Crystal & Space group & Theory & Result \\
\hline
iron niobium fluoride FeNbF$_{6}$ & Fm$\bar{3}$m & PBEsol & mean density of states in a window of roughly ±0.2 eV centred on E$_{F}$ 0.599 states/eV per atom; spin polarization ratio near the Fermi energy -100 %; largest local spin magnetic moment μ$_{spin}$ 3.491 μ_B \\
Mo3Ga2 & P4/mbm & SOGGA11 & mean density of states in a window of roughly ±0.2 eV centred on E$_{F}$ 0.765 states/eV per atom \\